Crystal, Space group, expt., Theory, Result
monoclinic ordered TiGe0.5Si0.5, P2_1/m, -, r2SCAN, mean linear thermal expansion (1000 K) 10.5 ppm/K; mean linear thermal expansion (1300 K) 10.7 ppm/K
gamma-YDS, -, "linear thermal expansion coefficient 3.9 10⁻⁶/K (γ, ceramic, 300 to 1527 K)", r2SCAN, mean linear thermal expansion (100 K) -0.6 ppm/K; mean linear thermal expansion (200 K) 0.7 ppm/K; mean linear thermal expansion (300 K) 1.6 ppm/K; mean linear thermal expansion (400 K) 2.2 ppm/K; mean linear thermal expansion (500 K) 2.6 ppm/K; mean linear thermal expansion (700 K) 3.0 ppm/K
L12 NbRu3, -, -, r2SCAN, mean linear thermal expansion (1000 K) 9.0 ppm/K; mean linear thermal expansion (1300 K) 9.2 ppm/K
melilite-type Ba2ZnGe2OS6, -, -, r2SCAN, mean linear thermal expansion (100 K) 6.8 ppm/K; mean linear thermal expansion (200 K) 9.7 ppm/K; mean linear thermal expansion (300 K) 10.6 ppm/K; mean linear thermal expansion (400 K) 11.0 ppm/K; mean linear thermal expansion (500 K) 11.2 ppm/K; mean linear thermal expansion (700 K) 11.4 ppm/K
L12 Cu3Al, Pm-3m, -, r2SCAN, mean linear thermal expansion (1000 K) 15.7 ppm/K
rock-salt PbSe, Fm-3m, linear thermal expansion coefficient 19 10⁻⁶/K (298 K), r2SCAN+rVV10, mean linear thermal expansion (100 K) 18.4 ppm/K; mean linear thermal expansion (200 K) 20.0 ppm/K; mean linear thermal expansion (300 K) 20.0 ppm/K; mean linear thermal expansion (400 K) 20.0 ppm/K; mean linear thermal expansion (500 K) 20.0 ppm/K; mean linear thermal expansion (700 K) 21.0 ppm/K
rhombohedral Zr2Al4C5, R-3m, -, r2SCAN, mean linear thermal expansion (1000 K) 8.1 ppm/K; mean linear thermal expansion (1300 K) 8.2 ppm/K
magnesia, -, linear thermal expansion coefficient 13.5 10⁻⁶/K (average), r2SCAN, mean linear thermal expansion (100 K) 2.4 ppm/K; mean linear thermal expansion (200 K) 7.9 ppm/K; mean linear thermal expansion (300 K) 10.7 ppm/K; mean linear thermal expansion (400 K) 12.1 ppm/K; mean linear thermal expansion (500 K) 12.8 ppm/K; mean linear thermal expansion (700 K) 13.5 ppm/K
wurtzite-derived Mg2PN3, -, -, r2SCAN, mean linear thermal expansion (1000 K) 7.6 ppm/K; mean linear thermal expansion (1300 K) 7.8 ppm/K
tetragonal Na2PtH4, I4/mmm, -, r2SCAN, mean linear thermal expansion (100 K) 24.0 ppm/K; mean linear thermal expansion (200 K) 35.0 ppm/K; mean linear thermal expansion (300 K) 41.0 ppm/K; mean linear thermal expansion (400 K) 44.0 ppm/K
beta-gallia, -, -, r2SCAN, mean linear thermal expansion (1000 K) 7.3 ppm/K; mean linear thermal expansion (1300 K) 7.5 ppm/K
hexagonal Ta5N6, P6_3/mcm, -, r2SCAN, mean linear thermal expansion (1000 K) 7.2 ppm/K; mean linear thermal expansion (1300 K) 7.4 ppm/K
orthorhombic Ag3PSe4, Pmn2_1, -, r2SCAN, mean linear thermal expansion (100 K) 20.0 ppm/K; mean linear thermal expansion (200 K) 22.0 ppm/K; mean linear thermal expansion (300 K) 23.0 ppm/K
hexagonal titanium(II) sulfide, P-6m2, -, r2SCAN, mean linear thermal expansion (100 K) 3.0 ppm/K; mean linear thermal expansion (200 K) 7.0 ppm/K; mean linear thermal expansion (300 K) 8.5 ppm/K; mean linear thermal expansion (400 K) 9.2 ppm/K; mean linear thermal expansion (500 K) 9.5 ppm/K; mean linear thermal expansion (700 K) 9.8 ppm/K
trigonal ordered ZnSe0.5S0.5, P3m1, -, r2SCAN, mean linear thermal expansion (1000 K) 8.6 ppm/K; mean linear thermal expansion (1300 K) 8.6 ppm/K
tetragonal BaAu2O4, I4_1/a, -, r2SCAN, mean linear thermal expansion (100 K) 4.4 ppm/K; mean linear thermal expansion (200 K) 6.7 ppm/K; mean linear thermal expansion (300 K) 7.9 ppm/K; mean linear thermal expansion (400 K) 8.5 ppm/K; mean linear thermal expansion (500 K) 8.8 ppm/K; mean linear thermal expansion (700 K) 9.1 ppm/K